First-principles data

Calculations on hexagonal AsBaCs2I (space group P6_3/mmc, #194) with DFT-PBE yield a formation energy per atom of -0.93 eV atom⁻¹.
Calculations on orthorhombic NaNiO4Ru (space group Imma, #74) with r²SCAN+U yield a volume of 11.8 Å³ per atom.